First-principles data

* Rb3K3BaHfNb6O21 (space group R3): r2SCAN meta-GGA largest longitudinal piezoelectric stress coefficient 7.79 C/m², largest longitudinal piezoelectric strain coefficient 218.8 pC/N, largest longitudinal piezoelectric voltage coefficient 101.1 mV m/N, largest piezoelectric shear coefficient 438.0 pC/N, hydrostatic piezoelectric coefficient 24.0 pC/N, largest coupling of a longitudinal thickness vibration 53.2 %
* SrLiPO4 (space group P31c, No. 159): r2SCAN meta-GGA largest longitudinal piezoelectric stress coefficient 0.24 C/m², largest longitudinal piezoelectric strain coefficient 3.1 pC/N, largest longitudinal piezoelectric voltage coefficient 48.4 mV m/N, largest piezoelectric shear coefficient 6.1 pC/N, hydrostatic piezoelectric coefficient 0.3 pC/N, largest coupling of a longitudinal thickness vibration 0.8 %
* CaGeN2 (space group P212121, No. 19): r2SCAN+U largest longitudinal piezoelectric stress coefficient 1.29 C/m², largest longitudinal piezoelectric strain coefficient 12.1 pC/N, largest longitudinal piezoelectric voltage coefficient 77.8 mV m/N, largest piezoelectric shear coefficient 51.7 pC/N, hydrostatic piezoelectric coefficient 0.0 pC/N, largest coupling of a longitudinal thickness vibration 5.8 %
* Na6Be3(BO3)4 (space group R3c): r2SCAN meta-GGA largest longitudinal piezoelectric stress coefficient 0.21 C/m², largest longitudinal piezoelectric strain coefficient 2.8 pC/N, largest longitudinal piezoelectric voltage coefficient 55.5 mV m/N, largest piezoelectric shear coefficient 5.1 pC/N, hydrostatic piezoelectric coefficient 1.9 pC/N, largest coupling of a longitudinal thickness vibration 0.7 %
* Nb2TaCs3O6F6 (space group Pc, No. 7): r2SCAN meta-GGA largest longitudinal piezoelectric stress coefficient 4.27 C/m², largest longitudinal piezoelectric strain coefficient 52.8 pC/N, largest longitudinal piezoelectric voltage coefficient 128.3 mV m/N, largest piezoelectric shear coefficient 78.4 pC/N, hydrostatic piezoelectric coefficient 11.9 pC/N, largest coupling of a longitudinal thickness vibration 46.7 %
* Sc2O3 (space group Pna21, No. 33): r2SCAN meta-GGA largest longitudinal piezoelectric stress coefficient 1.23 C/m², largest longitudinal piezoelectric strain coefficient 22.3 pC/N, largest longitudinal piezoelectric voltage coefficient 112.0 mV m/N, largest piezoelectric shear coefficient 30.9 pC/N, hydrostatic piezoelectric coefficient 0.7 pC/N, largest coupling of a longitudinal thickness vibration 4.6 %
* SnTiF6 (space group C2, No. 5): DFT (PBEsol) largest longitudinal piezoelectric stress coefficient 1.00 C/m², hydrostatic piezoelectric coefficient 10.9 pC/N, least principal strain coefficient in a field along the polar axis -0.3 pC/N
* Mg3Rb2Te4 (space group Pm, No. 6): r2SCAN+rVV10 largest longitudinal piezoelectric stress coefficient 0.25 C/m², largest coupling of a longitudinal thickness vibration 2.4 %
* ordered Rb0.75K0.25BaTiNbO6 (space group R3m, No. 160): r2SCAN meta-GGA largest longitudinal piezoelectric stress coefficient 6.05 C/m², largest longitudinal piezoelectric voltage coefficient 157.2 mV m/N, hydrostatic piezoelectric coefficient 24.0 pC/N, largest coupling of a longitudinal thickness vibration 53.1 %, least principal strain coefficient in a field along the polar axis 5.9 pC/N, largest coupling of a shear thickness vibration 94.5 %